Calculated properties

Within DFT (r2SCAN), neutral Ni<sub>Al</sub> (13-fold site) in Al<sub>4</sub>Ni [I4/mmm] (45-site supercell) is found to have a density of states within about 0.4 eV of the Fermi level of 0.374 states/eV per atom. CoNi<sub>4</sub>Pd<sub>2</sub> [R3m] was studied in DFT (r2SCAN), where its density of states within about 0.4 eV of the Fermi level equals 0.992 states/eV per atom, its spin polarisation near the Fermi level equals -69.93 % and its largest spin moment on one atom equals 2.011 μB. Br<sub>S</sub> in SZr<sub>3</sub> [Cmcm] (sublattice concentration 1/6) was studied in AM05, where its density of states within about 0.4 eV of the Fermi level equals 0.753 states/eV per atom. AsIrOY [P4/nmm] was studied in AM05, where its density of states within about 0.4 eV of the Fermi level equals 0.313 states/eV per atom. Within DFT-PBEsol, Sb substituting for Cr in L12 CrPt3 [Pm-3m] (1 in 8) is found to have a density of states within about 0.4 eV of the Fermi level of 1.062 states/eV per atom, a spin polarisation near the Fermi level of 57.76 % and a largest spin moment on one atom of 2.844 μB. A neutral N interstitial in Ti3VC2 [P63/mmc] (48-atom cell) was studied in hybrid DFT (HSE06) (remark: doubtful: the cells may differ in a second way, such as a distortion that only some of them made, so their differences needn't come from the stated change), where its density of states within about 0.4 eV of the Fermi level equals 0.413 states/eV per atom. Neutral Au<sub>Bi</sub> in Au<sub>5</sub>BiMg [P4/mmm] (28-site supercell) was studied in DFT-PBEsol, where its density of states within about 0.4 eV of the Fermi level equals 0.353 states/eV per atom. Within HSE12s, Rh<sub>3</sub>SnSr<sub>2</sub> [R-3m] is found to have a density of states within about 0.4 eV of the Fermi level of 0.393 states/eV per atom.